Calculated properties

[r²SCAN] NaGa4, (100) slab, roughly 8 Å in thickness, outermost Ga sites occupied by In: work function = 3.9 eV
[WC] AlB2-type niobium diboride(11-20) slab, 6.2 Å thick film: work function = 4.7 eV; vs lab value: NbB2 (P6/mmm): work function 4.03 eV (extrapolated to 0 K from linear high-temperature dependence)
[SCAN] tetragonal ordered Hf0.5Ti0.5N(100) slab (P4/nmm), 9.4 Å thick film: work function = 3.5 eV
[r²SCAN] ordered Ta0.8Nb0.2C, (100) slab, around 9 Å thick, {211} surface in the parent cubic setting: work function = 4.2 eV
[PBE] MoSi2-type Au2Al(110) slab, 11.7 Å thick film: work function = 4.6 eV
[PBE] RuCoSi2 (P4/mmm), (110) surface, 6.2 Å film: work function = 4.9 eV
[LDA] rock-salt indium nitride(001) slab (Fm-3m), 4.7 Å thick film (remark: doubtful): work function = 4.7 eV
[PBEsol] orthorhombic Ca3Au(100) slab (Pnma), 7.8 Å thick film: work function = 2.6 eV
[PBEsol] NiHgAl4 (R-3m), (11-20) surface, 6.2 Å film: work function = 4.5 eV
[r²SCAN] Pb4SnTe5 (R-3m), (11-20) surface, 6.8 Å film (remark: doubtful): work function = 4.3 eV
[PBEsol] orthorhombic Hf3CN2(001) slab (Immm), 4.8 Å thick film: work function = 3.0 eV
[vdW-DF-cx] hexagonal NaMo3Se3(0001) slab (P63/m), 11.3 Å thick film: work function = 4.4 eV